{"compound": "CHC adsorbed on Ir(111) precovered with 5.8 N per nm²", "system": "1.03 nm² cell", "method": "rev-vdW-DF2", "remark": "the layer rearranges into a higher form than its reference, and a lower one may exist", "shortest interfacial C–Ir bond, adsorbate C to surface Ir [angstrom]": 1.91, "d_C–C of the adsorbed species [angstrom]": 1.34, "C–H bond length in the adsorbate [angstrom]": 1.09}